Calculated properties

HSE06-D3(BJ)//r2SCAN+rVV10 with a ωB97M-V cluster correction run on Si(111) covered by 1 ML H (one per top Si atom), etch step (*Si)SiCl3 → *SiCl + SiCl2(g) (SiCl2 leaving; once the site has reacted with 2 HCl), 1.15 nm² cell (remark: r2SCAN+rVV10 missed its lab check on barriers) finished: reaction barrier = 1.91 eV, barrier for the reverse step, starting from the adsorbed products = 0.65 eV, max_(i<j) (Ej − Ei) along the reaction path, including desorption = 1.91 eV
r2SCAN+rVV10 run on hydroxylated (101) surface of α-cristobalite SiO2, 4.9 OH nm⁻², all single silanols, reaction Zn-O-H* + HfCl4 → Zn-O-HfCl3* + HCl (next cycle's ligand exchange; following O-H* + ZnMe2 → O-ZnMe* + CH4 and then O-ZnMe* + H2O → O-Zn(OH)* + CH4; the grafted Zn is bonded to one O and one OH of the surface), 1.63 nm² cell (remark: this method missed its lab check on barriers) finished: activation energy from the adsorbed state = 1.34 eV, TS energy vs. separated reactants = -0.63 eV, ΔE‡_rev (adsorbed products) = 0.05 eV, ΔE‡_overall, largest rise from any state to a subsequent one, desorption step included = 1.63 eV
HSE06-D3(BJ)//r2SCAN+rVV10 with a ωB97M-V cluster correction run on H/Si(110) surface, H-covered everywhere but the reaction site, reaction Br* + H* → HBr(g) (recombinative desorption) at two bonded surface atoms (Si-Br and Ge-H), 1.25 nm² cell (remark: r2SCAN+rVV10 missed its lab check on barriers) finished: energy barrier = 2.48 eV, ΔE‡_rev (adsorbed products) = 0.04 eV, ΔE‡_overall, largest rise from any state to a subsequent one, desorption step included = 2.82 eV
r2SCAN+rVV10 run on clean (110) facet of Mo, reaction MoCl5 → MoCl5* (between the inhibitors) at a full inhibitor layer of butylamine (bound by BuNH2 → C4H10N* + ½ H2; 5.9 per nm²), 1.54 nm² cell (remark: not checked against measurements; the adsorbed precursor is ionized, so this holds only at about one per cell; the inhibitors move aside, over an unknown barrier; the top may be a constrained point on the way into the layer) finished: activation barrier from the adsorbed state = 1.95 eV
RPBE//r2SCAN+rVV10 run on clean strained-Ge (001) surface (2×1, −1.5% in-plane strain), reaction PH3(g) → PH2* + H* (dissociative adsorption) at the two atoms of one dimer (bare Ge and bare Ge), 2.48 nm² cell (remark: r2SCAN+rVV10 missed its lab check on barriers) finished: activation energy from the adsorbed state = 0.91 eV, TS energy vs. separated reactants = 0.52 eV, energy barrier of the reverse step = 1.31 eV
RPBE//r2SCAN+rVV10 run on bare tetragonal SrTiO3(001), SrO-ended, etch step CH2F2(g) → CH2F (on 1 O and 1 Sr) + F (on 2 Sr) (CH2F2 breaking its C-F bond), 1.21 nm² cell (remark: not checked against measurements) finished: activation energy from the adsorbed state = 1.93 eV, ETS relative to the separated reactants = 1.85 eV, Eb,rev = 3.90 eV
optB88-vdW//r2SCAN+rVV10 run on clean (111) facet of Cu, reaction Hthd → thd* + H* (by O-H scission; Hthd = 2,2,6,6-tetramethyl-3,5-heptanedione (enol)), 1.48 nm² cell (remark: r2SCAN+rVV10 missed its lab check on barriers) finished: activation barrier from the adsorbed state = 1.18 eV, apparent activation energy relative to the separated reactants = 0.24 eV
rev-vdW-DF2//r2SCAN+rVV10 run on clean (0001) facet of Ru, reaction MoOF4 → MoOF3* + F*, 1.01 nm² cell (remark: r2SCAN+rVV10 missed its lab check on barriers; a higher saddle may lie on the way; the adsorbed molecule has a nearly broken bond) finished: activation barrier from the adsorbed state = 0.16 eV
r2SCAN+rVV10 run on bare rutile TiO2(110), etch step CH3F(g) → CH3 (on 1 O) + F (on 1 Ti) (CH3F breaking its C-F bond), 1.15 nm² cell (remark: not checked against measurements; sensitive to the slab's thickness) finished: activation energy from the adsorbed state = 1.78 eV, ETS relative to the separated reactants = 1.01 eV, Eb,rev = 2.85 eV
RPBE//r2SCAN+rVV10 run on amorphous-state HfF4, ligand transfer F* + BCl3 → Cl* + BFCl2, which hands Cl to a top Hf atom (originally bonded to 6 F), 1.39 nm² cell (remark: r2SCAN+rVV10 missed its lab check on barriers; a ligand has nearly transferred in the adsorbed state; a lower path may exist; much of the barrier may be the way back from a partly reacted state; one site of one small amorphous model; this method's largest rise lies between other states) finished: activation energy from the adsorbed state = -0.04 eV
optB88-vdW//r2SCAN+rVV10 run on NH2/OH/NH-terminated amorphous Si2N2O (1.7, 3.4 and 3.4 groups/nm², respectively), reaction O-H* + SiHCl3 → O-SiHCl2* + HCl, 1.18 nm² cell (remark: r2SCAN+rVV10 missed its lab check on barriers; includes a surface proton's move; its edge-sharing tetrahedra may be unusually reactive; one patch of a glass that a learned potential made; the slab has a lower form) finished: activation barrier from the adsorbed state = 0.32 eV
RPBE//r2SCAN+rVV10 run on amorphous Si3N4 surface bearing 4.3 fluorine atoms and 4.3 NH groups per square nanometer, etch step (*N)SiF3 + H2O(g) → *NH + SiF3(OH)(g) (H2O breaking the last Si-N back bond; once the site has reacted with 2 HF), at the Si that starts bonded to F at 1.57, F at 1.57, F at 1.58 and N at 1.68 Å, whose 1.68 Å bond breaks, 1.16 nm² cell (remark: r2SCAN+rVV10 missed its lab check on barriers; a higher saddle may lie on the way; its edge-sharing tetrahedra may be unusually reactive; one patch of a glass that a learned potential made; one site of one small amorphous model; the reference surface relaxed to a lower form; the surface is metastable, as it has a lower form) finished: activation energy from the adsorbed state = 1.29 eV, ETS (relative to separated reactants) = 1.08 eV, ΔE‡_rev (adsorbed products → TS) = 1.37 eV
optB88-vdW//r2SCAN+rVV10 run on wurtzite CoO(0001) with 5.7 bridging OH per nm² (a model of cobalt's native oxide), reaction OH* + Hacac → acac* + H2O (Hacac = acetylacetone (enol)), 1.40 nm² cell (remark: r2SCAN+rVV10 missed its lab check on barriers; this method nearly closes the oxide's gap) finished: activation barrier from the adsorbed state = 0.14 eV, apparent activation energy relative to the separated reactants = -0.66 eV
ωB97M-V//r2SCAN+rVV10 run on non-crystalline Al2O3 with 7.2 F atoms per square nanometre, ligand transfer F* + BCl3 → Cl* + BFCl2, which hands Cl to a top Al atom (originally bonded to 2 O and 2 F), 1.11 nm² cell (remark: r2SCAN+rVV10 missed its lab check on barriers; a barrierless path may exist; a lower path may exist; one patch of a glass that a learned potential made; the surface is metastable, as it has a lower form) finished: activation energy from the adsorbed state = 0.20 eV, ETS relative to the separated reactants = -0.33 eV, barrier for the reverse step, starting from the adsorbed products = 0.56 eV, max_(i<j) (Ej − Ei) along the reaction path, including desorption = 0.49 eV
PBE0-D3(BJ) on r2SCAN+rVV10 geometries run on amorphous InGaZnO4, reaction In-O + H2O → In-OH + H-O of one molecule with one In-O bond, at one 2.13 Å bond picked for a low transition state, with the attacked In bonded to 5 O, and the leaving O to 1 Ga and 2 In at angles of 94° and 120° to the bond (remark: barely checked against measurements; a learned potential made the glass; other bonds change too; probably about 0.2 eV too low, to judge by coupled cluster on molecules; the search is unsure in glasses with a metal; includes the molecule's move from another atom, where it may react more easily; the attacked bond doesn't fully break) finished: activation energy relative to the molecule's lowest-energy state next to the bond = 0.70 eV
HSE06-D3(BJ)//r2SCAN+rVV10 run on InN(0001) with co-adsorbed H on surrounding sites, reaction H2(g) + CH3* → H* + CH4(g) (exchange with a surface group; the molecule's H atom bonds to the surface group's C atom, and the rest of the molecule stays on the surface) at a surface In atom, H on three top atoms in four, a neighbouring In bears H, 1.30 nm² cell (remark: not checked against measurements) finished: activation energy from the adsorbed state = 0.95 eV, TS energy vs. separated reactants = 0.75 eV, ΔE‡_rev (adsorbed products) = 1.39 eV, ΔE‡_overall, largest rise from any state to a subsequent one, desorption step included = 0.95 eV